Simulation summary

TaRhPt (space group P6₃/mmc, no. 194) by HSE12s => lowest optical phonon at the zone centre (negative if imaginary) 76.91 cm⁻¹
Y₃SiC (space group Pm-3m, no. 221), constrained to the Sc₃SiC lattice by SevenNet-l3i5 (machine-learned potential) => lowest optical phonon at the zone centre (negative if imaginary) 98.91 cm⁻¹
TiSn₂O₆ (space group P-31m, no. 162), constrained to the ZrSn₂O₆ lattice by LDA+U => lowest optical phonon at the zone centre (negative if imaginary) 77.54 cm⁻¹
Al₆AsPS₄ (space group C2/m, no. 12), constrained to the Sc₆AsPS₄ lattice by PBEsol => lowest optical phonon at the zone centre (negative if imaginary) 58.71 cm⁻¹